First-principles data

Li4BaSb2 in R-3m / r2SCAN / calculated smallest direct gap: 1.526 eV
orthorhombic CoMo$_{2}$P in Amm2 / PBEsol / Poisson's ratio (Hill average): 0.363 / longitudinal speed of sound in a polycrystal: 6.522 km/s / transverse speed of sound in a polycrystal: 3.027 km/s / elastic Debye temperature: 431.3 K
rhombohedral ordered Ga$_{0.5}$In$_{0.5}$S in R3m / HSE06 / volume: 22.1 Å³ per atom
InAl3Sb2As2 in Cm, +1.6% biaxial strain in the (010) plane, other dimensions held / PBEsol / energy relative to the unstrained cell: 5.668 meV/atom / mean in-plane stress, positive in tension: 2.038 GPa
tetragonal AuGe$_{2}$MgSr in I-4m2 / HSE06 / calculated band gap: 0.00 eV
orthorhombic LiNaRb$_{2}$Se$_{4}$Zn$_{2}$ in C222 / PET-OMat-S (machine-learned potential) / bulk modulus: 23 GPa
monoclinic Al$_{4}$S$_{3}$Si$_{4}$Te in Pm / r²SCAN+rVV10 / volume: 23.1 Å³ per atom
tetragonal AlCaPt$_{2}$Ti in I-4m2 / SCAN (remark: doubtful: it includes the strain energy of another functional's geometry) / formation energy: -1.17 eV per atom
cubic ordered Na$_{0.75}$Li$_{0.25}$H in Pm-3m / WC / mean electron effective mass: 0.64 electron masses
tetragonal GaTi$_{3}$Zn$_{2}$ in P4/mmm, +1.5% equibiaxial strain in (001) / HISS / volume: 15.5 Å³ per atom
rhombohedral As$_{4}$Ga$_{3}$In$_{2}$Sb in R3m / r2SCAN / lattice constant a: 4.193 Å / lattice constant c: 51.81 Å / density: 5.433 g/cm³ / mean distance to the nearest neighbour: 2.540 Å / shortest distance from Sb to its first shell of neighbours: 2.652 Å / longest distance from Sb to its first shell of neighbours: 2.724 Å
tetragonal ordered Sn$_{0.5}$Ge$_{3.5}$C in I-4m2, +2% equibiaxial strain in (100) / r²SCAN+D3(BJ) / volume: 19.4 Å³ per atom
ScZrSi2Sb2 in P4mm / HSE06 / lowest optical phonon at the zone centre (negative if imaginary): 97.04 cm⁻¹
Zn2Cd2SeS3 in P1 / WC / formation energy: -0.61 eV per atom
Hf2W3Pt in R-3m / PET-OMat-S (machine-learned potential) (remark: without LO-TO splitting) / highest zone-center phonon frequency: 249 cm⁻¹
cubic CuGeLa$_{2}$ in Fm-3m / PBEsol / bulk modulus: 64 GPa
Ti2Sn in P63/mmc / HSE06 / density of states within about 0.2 eV of the Fermi level: 0.133 states/eV per atom
monoclinic GeIn$_{2}$SnTe$_{4}$ in P2/m / PBEsol / density of states within about 0.2 eV of the Fermi level: 0.431 states/eV per atom / shear modulus (Hill average): 15.82 GPa / Young's modulus (Hill average): 42.85 GPa / Poisson's ratio (Hill average): 0.354 / longitudinal speed of sound in a polycrystal: 3.234 km/s / transverse speed of sound in a polycrystal: 1.536 km/s
trigonal As$_{2}$Ba$_{2}$Sr in P-3m1 / LDA / volume: 33.9 Å³ per atom
inverse spinel magnesium indium oxide in Imma / PBEsol / volume: 12.5 Å³ per atom
monoclinic AgAuBa$_{2}$O$_{4}$ in C2/m / MACE-MPA-0 (machine-learned potential) / bulk modulus: 68 GPa
Ta2Ti2CN in P3m1 / r2SCAN / calculated band gap: 0.00 eV
trigonal C$_{6}$NbSi$_{5}$ in P3m1 / PBEsol / density of states within about 0.4 eV of the Fermi level: 0.233 states/eV per atom
Rh2FeAl in P4/mmm / AM05 (remark: doubtful: it includes the strain energy of another functional's geometry) / formation energy: -0.54 eV per atom